DFT results

## Nb-site Bi in amorphous NbN, averaged over the different sites
PBEsol on r2SCAN geometries results
remark: not checked against measurements; a learned potential made the glass; sites were chosen for an easy hop of the host's atom
barrier to hop into a neighbouring Nb vacancy: 0.73 eV